Computed values

When Zr3C2 (11-20) (space group R-3m) (5.0 Å film) is calculated with HSE06, the work function φ is 3.03 eV. We ran r²SCAN+SOC on the (010) surface of La6SbTe3S2 (space group C2/m) (6.5 Å film) and found that its work function φ is 2.31 eV. When Se substituting for I (site 2 of 2) in a sheet of Bi2STeI2 (1 in 12) is calculated with r2SCAN (remark: doubtful), the work function φ is 6.39 eV. When Ga5Au2 (001) (space group C2/c) (12.3 Å film) is calculated with BEEF-vdW, the work function φ is 4.43 eV. We ran r²SCAN+rVV10 on the (001) surface of BaNiSi (space group Cmce) (7.5 Å film) and found that its work function φ is 4.03 eV. We ran r²SCAN+D4 on In3ZnSr4 (110) (space group P4/mmm) (13.9 Å film) and found that its work function φ is 2.97 eV. When BiCsN (110) (space group C2/m) (9.2 Å film) is calculated with r2SCAN, the work function φ is 1.99 eV. We ran mBEEF on the (001) surface of HfCoAl2 (space group Cmcm) (6.6 Å film) and found that its work function φ is 4.03 eV. We ran PBEsol on a (101) film of NiAu2Zn3 (about 9 Å thick (on the ordered crystal's own axes), with Ag for the outermost Au) and found that its work function φ is 4.26 eV. We ran r²SCAN+D3(BJ)-ATM on ordered Mg0.8Zn0.2In (100) (space group P-1) (10.1 Å film) and found that its work function φ is 3.78 eV. We ran LDA on Mo3Nb2Ti (010) (space group Cmm2) (6.8 Å film) and found that its work function φ is 4.40 eV. We ran r2SCAN on a (0001)-oriented film of Sn2Sc6O (about 10 Å thick (on the ordered crystal's own axes), with Y for the outermost Sc) and found that its work function φ is 3.38 eV. We ran optPBE-vdW on Mo2W2V7 (001) (space group C2/m) (17.1 Å film) and found that its work function φ is 4.30 eV. When Al4PdSi (110) (space group I4_1/amd) (8.4 Å film) is calculated with TM, the work function φ is 4.44 eV. We ran HSE06 on ordered Ta0.5Nb0.5C (11-20) (space group R3m) (4.6 Å film) and found that its work function φ is 3.82 eV. We ran r²SCAN+D3(BJ)-ATM+SOC on AlZnY2 (110) (space group Fm-3m) (12.6 Å film) and found that its work function φ is 3.70 eV. We ran PBEsol on TiNb3Hf2C6 (100) (space group C2/m) (4.8 Å film) and found that its work function φ is 3.65 eV. We ran rev-vdW-DF2 on MoScB2 (010) (space group Amm2) (8.1 Å film) and found that its work function φ is 3.67 eV. We ran HSE06 on Sn6Au2Pd (100) (space group C2/m) (15.1 Å film) and found that its work function φ is 4.37 eV. We ran r2SCAN on In3AuTi4 (110) (space group P4/mmm) (6.2 Å film) and found that its work function φ is 4.19 eV. When a (0001)-oriented film of Al3Cr (about 9 Å thick) is calculated with PBEsol, the work function φ is 4.42 eV. We ran r2SCAN on IrY2Ge (100) (space group P2_1/m) (10.7 Å film) and found that its work function φ is 3.59 eV. When PdCo2La6 (11-20) (space group P-31m) (7.0 Å film) is calculated with HSE06, the work function φ is 2.69 eV. When NaCl-type YSb (001) (12.2 Å film) is calculated with r²SCAN+rVV10, the work function φ is 4.12 eV.